Crystal	Method	Remark	Result
a single W adatom on one layer of pseudomorphic Ru on Pt(111)	PBEsol	the adatom is metastable, as it's lower once it enters or rearranges the surface; the added element's arrangement is assumed	d(ad–Ru), shortest, most stable site 2.33 Å; adatom height at the lowest-energy site, relative to the outermost atom of the clean surface 1.55 Å; Bader charge at the lowest-energy site 0.57 e; adatom spin moment magnitude (Hirshfeld) at the preferred adsorption site 0.00 μB
adsorbed Au monomer on Ru(0001) stretched biaxially by 3%	r2SCAN+rVV10	-	adatom–Ru bond length (shortest) at the lowest-barrier diffusion transition state 2.62 Å; vertical distance above the clean surface's outermost atom at the saddle of the minimum-barrier hop 2.17 Å; atoms-in-molecules (AIM) charge at the saddle point of the minimum-barrier hop -0.30 e; abs(m<sub>s</sub>) of the adatom from Hirshfeld partitioning, saddle point of the lowest-barrier hop 0.00 μB